Within GGA-PBEsol, the band of the Mo-O stretch of O bonded to Mo and Si (mixed with the Si-O stretch of O bonded to Mo and Si; one mode per cell) at the reacting site after the step O-MoCl4* + AlMe3 → O-MoMeCl3* + AlMe2Cl (earlier: MoCl5 binds at O-H and loses Cl as HCl) on hydroxylated (101) face of α-cristobalite SiO$_2$ with 4.9 OH nm⁻² present as single silanols (simulation cell of 1.6 nm²) (remark: such values missed their lab check in r2SCAN+rVV10; the product may have lower forms) is found to have a harmonic wavenumber of 972 cm-1.